{"formula": "Ni5Cr(PO4)6", "sg": "R3", "xc": "r2SCAN+U", "atomic volume [Å³/atom]": 11.7}